- TiSn2S2Se4 in P3m1, trigonal, external pressure of 3 GPa: HSEsol theoretical minimum direct energy gap 0.829 eV, 50th-percentile optical transition energy 4.072 eV
- Ga3Al3Sb2PAs3 in Cm, monoclinic, under uniaxial strain of +3% in the [100] direction: PBEsol0 theoretical minimum direct energy gap 2.261 eV
- SnGe4Te5 in Cm, -2% uniaxial strain along [100]: DFT (PBEsol) theoretical minimum direct energy gap 0.478 eV
- CsCa2BiO5 in Immm, orthorhombic: hybrid DFT (HSE06) (remark: doubtful: two programs disagree under PBEsol) theoretical minimum direct energy gap 3.024 eV, hole effective mass m_h* harmonically averaged over directions 1.738 mₑ